## monoclinic PtNiAl2 in Cm, no. 8
TPSS results
density of states within about 0.2 eV of the Fermi energy: 0.224 states/eV per atom
average Fermi velocity: 6.651 10⁵ m/s

## Pb3Mg2S5 in R-3m
DFT-PBEsol results
formation energy from the elements: -0.88 eV/atom

## rhombohedral WRu in R3, no. 146
vdW-DF3-opt2 results
density of states within about 0.2 eV of the Fermi energy: 0.936 states/eV per atom

## monoclinic GaAl2BN4 in Pm, no. 6
hybrid DFT (HSE06) results
average volume per atom: 9.4 Å3/atom

## monoclinic SrCu2Ga in C2/m, no. 12
DFT (LDA) results
density of states within about 0.2 eV of the Fermi energy: 0.468 states/eV per atom
average Fermi velocity: 6.252 10⁵ m/s

## rhombohedral BaB2HfO6 in R-3c, no. 167
SevenNet-l3i5 (machine-learned potential) results
shear modulus (VRH average): 36.09 GPa
Young's modulus (Voigt–Reuss–Hill average): 95.48 GPa
single-crystal elastic constant C11: 209.6 GPa
single-crystal elastic constant C12: 66.14 GPa
single-crystal elastic constant C13: 61.45 GPa
single-crystal elastic constant C33: 88.27 GPa

## cubic SrSnCl6 in Fm-3m, no. 225
SevenNet-0 (machine-learned potential) results
remark: without LO-TO splitting
highest-frequency Γ mode without LO–TO splitting: 290 cm^-1

## monoclinic ordered LaAl0.25Ga0.75 in Cm, no. 8, +2% (001) biaxial strain
hybrid DFT (HSE06) results
density of states within about 0.2 eV of the Fermi energy: 0.662 states/eV per atom
total energy per atom referenced to zero strain: 6.305 meV per atom
⟨σ∥⟩ (tension positive): 1.739 GPa